Computed values

According to DFT-PBEsol, ZnCu2SiO4 (I-4) has a computed energy band gap of 0.00 eV.
According to DFT-HSE06, GaScN2 (Pmmn) has a computed energy band gap of 2.66 eV.
According to DFT (LDA), PbHfO4 (P-421m) (lattice fixed to that of HfSnO4) has a computed energy band gap of 1.42 eV.
At the DFT-HSE06 level, Cu2Al2Te2SeS (P1) shows a computed energy band gap of 2.33 eV.
At the rev-vdW-DF2 level, As2Se3 (P-3m1) shows a computed energy band gap of 0.41 eV. As measured, As2Se3 (amorphous) has an optical gap of 1.73 eV (300 K, bulk glass).
At the DFT (LDA) level, BaRhAl6 (P4/mmm) shows a computed energy band gap of 0.00 eV.
At the DFT-HSE06 level, stannite SnMnCu2Se4 (I-42m) ((001) biaxial strain, ε = -1%) (remark: doubtful) shows a computed energy band gap of 0.76 eV. When unstrained SnMnCu2Se4 (kesterite, I-4) is measured, the band gap is 0.88 eV (direct).
At the r2SCAN+D3(BJ) level, InCdPSe (R3m) shows a computed energy band gap of 0.92 eV.
According to HISS, YCuGe (P63mc) (lattice fixed to that of CuYSn) has a computed energy band gap of 0.00 eV.
According to HISS, Pd3W (I4/mmm) (+2% axial strain in the [110] direction) has a computed energy band gap of 0.00 eV.
According to GLLB-SC, Pd2Cl5F3 (Cm) ((001) biaxial strain, ε = -2.4%) has a computed energy band gap of 0.84 eV.
At the LAK level, YScAsTe (R3m) shows a computed energy band gap of 0.00 eV.
According to HSE03, Au6Mg3CaLi2 (Cmmm) has a computed energy band gap of 0.00 eV.
At the HSE03 level, SnHgYb (P63mc) shows a computed energy band gap of 0.00 eV.
According to SCAN0, Al2MgO4 spinel (-2.4% (111) biaxial strain, out-of-plane dimension fixed) has a computed energy band gap of 8.85 eV.
At the PBEsol0 level, LaHCl2 (P63/mmc) shows a computed energy band gap of 6.18 eV.
At the DFT-r2SCAN level, ZrVSi (P4/nmm) shows a computed energy band gap of 0.00 eV.
At the DFT-PBEsol level, Mo4Hf (R-3m) shows a computed energy band gap of 0.00 eV.
According to rVV10, GeSb2Se4 (R-3m) (at a pressure of 0.5 GPa) has a computed energy band gap of 0.00 eV.
According to B3LYP, RhAg2O2F (P-3m1) has a computed energy band gap of 1.46 eV.
According to evGW0@r2SCAN, Zn2GeSiN4 (I-42m) (-1% axial strain in the [001] direction) has a computed energy band gap of 3.60 eV.
According to HISS+SOC, BaCO3 (C2/m) has a computed energy band gap of 6.89 eV.
At the AM05 level, Rb2YBiTe4 (P2/m) shows a computed energy band gap of 1.54 eV.
At the r2SCAN+D3(BJ)-ATM level, BaGeO3 (P212121) shows a computed energy band gap of 4.38 eV.